Simulation summary

Substitutional Mo on the W site in W-Al compound WAl3 in Pmm2 (1 in 8) was studied in HSE06, where its density of states within about 0.4 eV of the Fermi level equals 0.252 states/eV per atom. Within PBEsol+SOC, the (10-10) facet of barium chromium sulfide BaCrS3 in P6_3/mmc (5.7 Å film) is found to have a calculated band gap of 0.00 eV. Within r²SCAN, Pb3P2Se6 in P-3 is found to have a volume of 28.9 Å³/atom. Within r²SCAN+D3(BJ), Sn2ZrS4Se2 in C2/m is found to have an electron effective mass of 0.74 m_e.